DFT results

Task: estimate the r2SCAN ΔSCF on HSE06 geometries result for a Si atom (bonded to 1 N at 1.85 Å and 3 Si at 2.33 to 2.45 Å; bonded to the added N; 2.4 Å into the Si from the interface) at a Si dangling bond (backed by three Si) with N in place of the Si (charge 0; 1.8 Å into the Si from the interface) in a stack of nitrided SiO₂ layer on (001)-oriented Si (remark: atoms' shifts narrowly missed their lab check; one small model of the interface; the frozen core made Si's shifts 12% too large in test molecules).
Answer: Si 2p core-level shift relative to the mean binding energy inside defect-free Si 0.85 eV